Computed values

BaCuN(11-1) slab (space group C2/c, #15) | r²SCAN+rVV10 | surface energy 0.99 J/m²
Y2PdAg(211) slab (space group Fm-3m, #225) | DFT-r2SCAN | surface energy 1.17 J/m²